Computed values

We ran HSE06 on r²SCAN geometries on an O atom (bonded to 3 In and 1 Ga; 3.82 Å from the defect) at interstitial H (charge +1; as a hydroxyl; nearest metals In at 2.5 Å, In at 2.7 Å, In at 2.7 Å, In at 2.8 Å and In at 2.9 Å) in amorphous ternary oxide containing indium and gallium in a mole ratio of 2 to 1 (remark: such values missed their lab check; a learned potential made the glass) and found that its C_Q (e²qQ/h) of ¹⁷O is -3.47 MHz. We ran r²SCAN+rVV10 on a shorted capacitor of tetragonal (P4mm) PbZr0.5Ti0.5O3 (001) between Ni-ended NiAl(001) electrodes (16 cation planes thick, ending in (Zr,Ti)O2 below and PbO above, ordered alloy, CsCl-type NiAl strained to fit the film, abrupt single-domain model) (remark: not checked against measurements; carriers spilled into the film in r2SCAN+rVV10, so barriers and fields reflect a pinned band edge, not the interface) and found that its Φ_Bn(P↑) − Φ_Bn(P↓), averaged over both interfaces is 0.30 eV and its top-contact voltage for zero energy difference between opposite polarizations, to linear order is 0.48 V.